Calculated properties

[r²SCAN] Pt7Ti(111) surface [Fm-3m]: γ_surf = 1.72 J/m2
[r2SCAN, harmonic] ScCu4Al [Cmmm], element: Sc: RMS displacement of Sc along one axis at 298 K (r2SCAN) = 0.101 Å
[r2SCAN+rVV10] orthorhombic zinc germanium dinitride(210) surface: γ_surf = 2.17 J/m2
[PBEsol] InHf4N [P2/m]: bulk modulus = 138 GPa
[r²SCAN] Bi2Sr3O(150) surface [Cmcm]: γ_surf = 0.50 J/m2
[r²SCAN] K2TeO3 [P-3], (0001) surface: CBM depth below vacuum (semi-local functional) = 0.28 eV, ionization potential (semilocal DFT) = 4.19 eV
[r²SCAN] Bi2La2Ca [I4/mmm]: V/N = 35.2 Å3/atom
[the study of adsorption in HSE06 (starting from r2SCAN's structures)] MoNb(010) surface [Cmmm]: ΔE_ads(CO) at the HSE06 level = -2.318 eV
[r2SCAN+rVV10] Y2La2O [P4/mmm]: modulus of rigidity = 39 GPa, elastic modulus = 95 GPa
[G₀W₀@r2SCAN (with r2SCAN's spin-orbit coupling added)] zirconium trisulphide [P21/m]: calculated lowest direct G₀W₀ quasiparticle gap including SOC = 2.33 eV, calculated energy difference between the lowest direct and fundamental quasiparticle gaps (G₀W₀ including spin–orbit coupling) = 0.08 eV
[r²SCAN] Hf3Te4 [P63/m]: modulus of rigidity = 31 GPa, elastic modulus = 79 GPa
[r2SCAN+rVV10] Ag2SiTeS2(011) surface [Imm2] (remark: perhaps lowered by a distortion): γ_surf = 0.42 J/m2
[HSE06] Ba3LaS4 [P2/c]: calculated electronic band gap = 0.00 eV
[RPBE] ordered In0.75Ga0.25Te(100) surface [I-42m]: γ_surf = 0.03 J/m2
[the study of adsorption in HSE06+D4 (starting from r2SCAN's structures)] Ta2NiAs [P21/m], (012) surface: HSE06+D4 adsorption energy of hydrogen = -1.191 eV
[r²SCAN] Ir2Ba3O9(11-26) surface [R-3c]: γ_surf = 0.67 J/m2
[r²SCAN] Zr2Sb(110) surface [I4/mmm]: work function = 3.68 eV
[HSE06] Be3ZnSe4 [P-43m]: calculated lowest direct bandgap = 3.56 eV, ρ = 4.58 g/cm3, energy above the lowest-energy combination of other phases = 31 meV per atom
[RPBE] oP10-chromium tetraboride(101) surface: N adsorption energy (RPBE) = -0.41 eV
[r2SCAN+rVV10] Y5SbTe4 [I4/mmm]: ρ = 6.13 g/cm3, energy above the lowest-energy combination of other phases = 22 meV per atom, energy of cohesion = 4.99 eV atom⁻¹, electronic density of states at the Fermi level N(EF) = 0.45 per eV per atom
[r²SCAN] NaGe2N3 [Cmc21]: V/N = 12.2 Å3/atom
[HSE06] Cd2BeTe3 [Cmc21]: calculated electronic band gap = 2.31 eV
[PBEsol] AlCuMgLi [F-43m]: V/N = 14.5 Å3/atom
[r2SCAN+rVV10] InAg2Te3 [Imm2]: ρ = 6.11 g/cm3, energy above the lowest-energy combination of other phases = 56 meV per atom, energy of cohesion = 2.93 eV atom⁻¹, electronic density of states at the Fermi level N(EF) = 0.50 per eV per atom